DFT results

formula; case; method; remark; adsorption energy ΔE_ads of the unreacted species (more negative = more strongly bound) [eV]; ΔE (separated reactants → product) [eV]; reaction energy from separated reactants to product at the most favorable site found [eV]
hydroxylated α-cristobalite SiO2(101) (4.9 OH/nm², single silanols); "etch step (*CH2)(*O)2SiF + H(g) → (*CH2)(*O)SiHF + *O• (H• breaking the Si-O back bond, from the Si side; CH2 in place of one of the site's O neighbours), periodic slab with a lateral area of 1.63 nm²"; RPBE//r2SCAN+rVV10; not checked against measurements; 0.06; 1.79; 1.79